First-principles data

Task: estimate the PBEsol ΔSCF on r2SCAN+rVV10 geometries result for a surface Zr atom (bonded to 6 O and H; 1.4 Å below the adsorbate-free surface's top heavy atom) beside intact adsorbed SiH2(NHtBu)2 on clean (-111)-oriented monoclinic ZrO<sub>2</sub> surface (coverage 0.75 per nm²) (remark: its lab check passed, but had no case like this; its calibration, in a metal, may not carry over; less sure for a transition metal in a compound).
Answer: Zr 3d5/2 BE (vs. E<sub>vac</sub> of the adsorbate-free surface, one-point calibration to experiment) 186.39 eV